Computed values

| Formula | Symmetry | Case | Method | Remark | Stretching force constant between Fe and N (the nearest N) [eV/Å²] | Stretching force constant between Fe and N (the 2nd to 4th nearest N) [eV/Å²] |
|---|---|---|---|---|---|---|
| wurtzite AlN | P63mc, #186 | Al-site Fe, charge +1, 4 unpaired electrons | DFT-PBEsol | the force constants are rough; sensitive to a small gap between the defect's levels | 10.2 | 8.1 |